Simulation summary

Q: What does LAK on r²SCAN geometries give for an O atom (bonded to 3 In and 1 Zn; 2.97 Å from the defect) at an O vacancy (charge +2; the missing O was bonded to 3 In and 2 Zn; nearest metals Zn at 2.2 Å, In at 2.4 Å, In at 2.4 Å, Zn at 2.4 Å and In at 2.6 Å) in amorphous InZnO_x (In/Zn = 1/2) (remark: such values missed their lab check; a learned potential made the glass)?
A: The ¹⁷O QCC (C_Q) is 1.45 MHz.

Task: estimate the PBE0-D3(BJ)//ωB97X-D3(BJ) result for the gas-phase dissociation Sn(OtBu)3 → Sn(OtBu)2 + OtBu (remark: not checked against measurements).
Answer: energy required to break the bond at T = 0 K 1.40 eV

Task: estimate the r2SCAN meta-GGA result for an O atom (neighbours Ga at 1.91 Å (which has 4 O), In at 2.14 Å (5 O), In at 2.25 Å (6 O), In at 2.38 Å (5 O); 2.7 Å from the defect) at an O vacancy holding one H (charge +1; as H on metal; the missing O was bonded to 2 In and 1 Ga; nearest metals Ga at 1.8 Å, In at 2.3 Å, In at 2.4 Å, Ga at 3.3 Å and In at 3.4 Å) in low-density a-InGaZnO4 (ρ = 5.24 g/cm³) (remark: such values missed their lab check; a learned potential made the glass).
Answer: ¹⁷O QCC (C_Q) 3.48 MHz and η (EFG) 0.67

Q: What does DFT-LDA give for t-ZrO2:Ga (P42/nmc) with 6.25% Ga on the cation sublattice and 1.56% charge-compensating V_O on the O sublattice (stress-free, one quasi-random Zr30Ga2O63 cell) (remark: not checked against measurements)?
A: The mean optical dielectric constant is 5.50.

Task: estimate the PBEsol + Boltzmann transport with a constant relaxation time result for orthorhombic BaCuSn2 (space group Cmcm) (r2SCAN structure, axes c < a < b) (remark: the same calculation in r2SCAN missed its lab check on Hall coefficients for a constant mean free path; so anisotropic that a polycrystal's value can lie far from the mean).
Answer: ordinary Hall effect (OHE) coefficient in a weak a-axis magnetic field at 295 K (negative for electrons) 7.11 ×10⁻¹⁰ m³/C, ordinary Hall effect (OHE) coefficient in a weak b-axis magnetic field at 295 K (negative for electrons) 0.663 ×10⁻¹⁰ m³/C, 295 K low-field ordinary Hall coefficient (B along c, electrons negative, holes positive) -1.70 ×10⁻¹⁰ m³/C and 295 K ordinary Hall coeff. (low field, avg. over directions, − for electrons, + for holes) 2.02 ×10⁻¹⁰ m³/C

Task: estimate the GGA-PBEsol result for ZrO2:Sr (Pca2₁, 6.25% cation-site substitution, 3.12% of O sites vacant for charge balance) ((111) film at -2% biaxial strain, one quasi-random Zr30Sr2O62 cell) (remark: not checked against measurements).
Answer: theoretical band-gap energy (counting any defect levels) 3.6 eV

Q: What does HSE06 on r²SCAN geometries give for an O atom (bonded to 2 In, 1 Ga and 1 Zn at 1.88 to 2.34 Å) in amorphous phase of In-Ga-Zn-O with 2:1:2 cation stoichiometry (defect-free, quenched sample 2) (remark: such values missed their lab check; a learned potential made the glass)?
A: The ¹⁷O QCC (C_Q) is 1.81 MHz.

Q: What does HSE06 ΔSCF give for an Al atom (bonded to 3 O at 1.75 to 1.85 Å and 1 N at 1.88 Å; 3.6 Å from the defect's centre; 0.8 Å into the amorphous Al2O3 from the interface at the N face (000-1) of Al0.25Ga0.75N) at an O vacancy (charge 0; 2.9 Å into the amorphous Al2O3 from the interface at the N face (000-1) of Al0.25Ga0.75N) in a stack of Al2O3/Al0.25Ga0.75N(0001) (remark: atoms' shifts narrowly missed their lab check; one small model of the interface; the glass has partly ordered; the frozen core made Al's shifts 12% off in test molecules; includes this model's interface dipole)?
A: The Al 2p CLS vs. the mean BE in the defect-free Al0.25Ga0.75N interior is 1.04 eV.

Task: estimate the r2SCAN meta-GGA result for an O atom (bonded to 2 In and 1 Zn; to 3 In and 1 Zn without the defect; 3.23 Å from the defect) at interstitial H (charge +1; as a hydroxyl; nearest metals Zn at 2.2 Å, In at 2.5 Å, In at 2.5 Å, Zn at 2.7 Å and In at 2.8 Å) in amorphous InZnO_x (In/Zn = 5/1) (remark: such values missed their lab check; a learned potential made the glass).
Answer: ¹⁷O QCC (C_Q) 4.63 MHz and η (EFG) 0.52

Task: estimate the HSE06 hybrid DFT result for amorphous indium-aluminum oxide with a cation ratio of In:Al = 2:1 (remark: a learned potential made the glass; not checked against measurements).
Answer: In contribution to the CBM 40 %, Al contribution to the CBM 6 % and O contribution to the CBM 54 %

Q: What does LAK ΔSCF on r²SCAN geometries give for an In atom (with a share of the trapped electrons; neighbours O at 2.05, 2.23, 2.37 and 2.63 Å; nearest metal In at 2.90 Å; 1.44 Å from the defect) at an O vacancy holding one H (charge -1; as H on metal; the missing O was bonded to 2 In and 1 Ga; nearest metals In at 1.4 Å, In at 1.8 Å, Ga at 2.3 Å, Zn at 3.4 Å and Zn at 3.4 Å) in amorphous phase of In-Ga-Zn-O with 1:3:2 cation stoichiometry (remark: not checked against measurements; a learned potential made the glass; metals trap two of the electrons, and in HSE06 such forms are almost never as stable as charge +1; without the cell's charged background, about 0.2 eV higher per unit of positive charge)?
A: The In 3d XPS binding energy shift vs. the mean over In atoms in the defect-free film is -0.34 eV.

Q: What does PBEsol ΔSCF on r²SCAN+rVV10 geometries give for a B atom (in B2H6; bonded to 4 H) of reacted B2H6 (rearranged) on amorphous Al2O3 with 7.2 OH groups/nm² (coverage 0.90 per nm²) (remark: not checked against measurements; one small patch, and a learned potential made the glass; the surface is metastable, as it has a lower form; other products may be lower)?
A: The B 1s binding energy shift relative to B bonded to 4 H and B in gas-phase B2H6 is -3.22 eV.

Task: estimate the ωB97M-V/SMD//B3LYP-D4 result for the aqueous cleavage of the B-O bond of [B(OH)F2-OSiH3]⁻ (a cluster model of borosilicate glass) by acid hydrolysis with H3O⁺ (3 further explicit waters, etchant at 1 mol/L, dissociative path) (remark: this method missed its lab check; no saddle was found, so a constrained structure stands in for it).
Answer: electronic energy of the second transition state (formation of the B–O bond) with respect to the isolated reactants -4.3 kJ mol⁻¹

Q: What does B2GP-PLYP-D3(BJ)//ωB97X-D3(BJ) give for the gas-phase dissociative ionization e⁻ + Ta(vinyl)F4 → Ta(vinyl)F3⁺ + F + 2 e⁻ (remark: not checked against measurements)?
A: The thermochemical reaction threshold ΔE(0 K) is 12.95 eV.

Task: estimate the rev-vdW-DF2 result for the reaction cod* + O* → cyclo[CCH2CH2CHCHCH2CH2CH]* + OH* on Ru(0001) (cod: 1,5-cyclooctadiene) (remark: this method missed its lab check).
Answer: reaction barrier referenced to the separately adsorbed reactants 1.26 eV

Q: What does RPBE//rev-vdW-DF2 give for SiBrCH3* → CH3* + SiBr* on the Si-terminated C49-TiSi2(021) surface (a < c < b) (remark: not checked against measurements)?
A: The surface reaction energy ΔE, each adsorbate in its own cell is -0.33 eV.

Q: What does HSE06 on r²SCAN geometries give for an O atom (bonded to 3 In and 1 Ga; 2.77 Å from the defect) at an O vacancy holding one H (charge -1; as H on metal; the missing O was bonded to 1 In and 2 Ga; nearest metals Ga at 1.7 Å, Ga at 1.9 Å, In at 2.0 Å, In at 3.2 Å and Ga at 3.2 Å) in amorphous InGaO_x (In/Ga = 3/1) (remark: such values missed their lab check; a learned potential made the glass; it may ionize in a larger cell; metals trap two of the electrons, and in HSE06 such forms are almost never as stable as charge +1)?
A: The ¹⁷O QCC (C_Q) is -2.87 MHz.

Task: estimate the LAK + Landauer transport result for the Σ35 (513)[11-2] symmetric tilt grain boundary in rock-salt TiN (remark: the same calculation in r2SCAN missed its lab check on pure metals' clean boundaries).
Answer: resistance-area product 0.987 fΩ m², mean electron reflection probability 55.4 % and ballistic Landauer conductance per unit area 0.5608 ×10¹⁵ S/m²

Task: estimate the CCSD(T) with measured sublimation enthalpies and rev-vdW-DF2's formation energy of the solid result for the reaction RhCp(CO)2(g) + 2 Al(C2H5)3(g) → RhAl(s) + AlCp(g) + 6 C2H4(g) + 2 CO(g) + 3 H2(g).
Answer: ΔH_rxn(298 K) 3.88 eV

Task: estimate the ωB97M-V//ωB97X-D3(BJ) result for gaseous CF4 (name: carbon tetrafluoride) (remark: not checked against measurements).
Answer: adiabatic ionization potential (cation consists of loosely bound fragments) 14.34 eV

Task: estimate the rev-vdW-DF2//r²SCAN+rVV10 result for the reaction HfCl4 → HfCl4 (which only trades Cl with the surface, and is left with no bond to it) on Si(100)-(2×1):Cl with one Cl per dimer atom (1.18 nm² cell) (remark: not checked against measurements; a product has no bond to the surface, and might desorb).
Answer: energy of the adsorbed products relative to the separated reactants -0.28 eV

Task: estimate the optB86b-vdW on r²SCAN geometries result for vacancy-assisted Ag migration in tetragonal MoSi2 (space group I4/mmm) (on Si's site, paired with a vacancy of Si) (remark: not checked against measurements; may not be converged with the cell's size).
Answer: solute–vacancy binding energy (positive = attractive) -0.32 eV

Q: What does rev-vdW-DF2//r²SCAN+rVV10 give for the removal of one surface atom as AlO(g) on initially bare Al(111), after adsorbing 7.3 O per nm² (0.83 nm² cell) (remark: not checked against measurements; an upper bound)?
A: The energy of removal at the most favourable site found, using surface ligands where any are needed is 6.02 eV.

Task: estimate the optB88-vdW//rev-vdW-DF2 result for Ta((CH3)3CN)(CH3NCH2)(N(CH3)2)2 adsorbed on Si-terminated TaSi2(10-12) (remark: the same calculation in rev-vdW-DF2 missed its lab check).
Answer: reaction energy to form it from solid tantalum and gaseous CH4, NH3 and H2 5.19 eV

Q: What does GGA-PBEsol give for Zn-substituted wurtzite Al0.67Sc0.33N, 12.5% on cation sites, with 4.17% of N sites vacant to compensate (stress-free, one quasi-random Al26Sc16Zn6N46 cell, uniform polarization reversal through the layered hexagonal structure) (remark: not checked against measurements)?
A: The polarization switching barrier is 32.1 meV per formula unit and the energy of the polarization-reversed state with respect to the starting state, for a fixed dopant arrangement is 21.7 meV per formula unit.

Q: What does HISS give for H_i near the interface of Si0.75Ge0.25 pseudomorphically grown on Si(001) (6.8 Å into the Si from interface 1, bonded to 2 Si at charge +1, bonded to 1 Si at charge -1) (remark: one site in one model; a metastable level in HSE06; the same calculation in HSE06 missed its lab check)?
A: The (+1/0) charge transition level above the VBM of Si0.75Ge0.25 is 0.90 eV and the (0/-1) charge transition level above the VBM of Si0.75Ge0.25 is 0.64 eV.

Task: estimate the r²SCAN+rVV10 result for a vacancy of Sb beside a vacancy of Sb in free-standing monolayer antimonene (buckled honeycomb) (remark: depends on the cell's size; not checked against measurements).
Answer: neutral defect formation energy relative to bulk Sb 1.78 eV and formation energy when neutral (with Sb from the monolayer itself) 2.16 eV

Q: What does r²SCAN-D4//ωB97X-D3(BJ) give for the gas-phase electron-impact dissociative ionization B(CF3) + e⁻ → CF3⁺ + B + 2e⁻ (remark: not checked against measurements)?
A: The thermochemical reaction threshold ΔE(0 K) is 12.16 eV.

Task: estimate the GGA-PBEsol result for anatase (TiO2)_8 containing 5 substitutional Sn at Ti positions (one quasi-random cell, stress-free, space group P2, the ideal anatase cell's axes a ≤ b, single domain at 0 K and fixed strain) (remark: the same calculation in r2SCAN+rVV10 missed its lab check).
Answer: ε_r along b between E = −1 and +1 MV/cm 16.8, P(1 MV/cm) − P(0) along b 1.40 μC/cm² and dielectric energy density at an applied field of 1 MV/cm in the b direction 0.70 J/cm³

Task: estimate the r²SCAN with semicore states result for a Ga atom (bonded to 5 O at 1.88 to 1.99 Å) in Ga2O3 in the amorphous state (defect-free, quenched sample 4) (remark: such values missed their lab check; a learned potential made the glass).
Answer: quadrupole interaction constant C_Q of the ⁷¹Ga nucleus 15.7 MHz

Q: What does rev-vdW-DF2 give for the elementary step COOH* + * → CO2* + H* on Ir(111)?
A: The d_TS(O-H), breaking bond is 1.41 Å, the abs(ν_imag) at the TS, rigid slab is 1262 cm^-1, the Bader charge on the adsorbate in the transition state (net) is -0.38 e and the E_ZPE(TS) − E_ZPE(IS) is -0.21 eV.

Task: estimate the PBE0-D3(BJ)//ωB97X-D3(BJ) result for the gas-phase dissociative ionization e⁻ + RhI2 → RhI + I⁺ + 2 e⁻ (remark: not checked against measurements; includes a large, rough spin-orbit shift; a ground state's spin is unsure).
Answer: thermochemical reaction threshold ΔE(0 K) 12.47 eV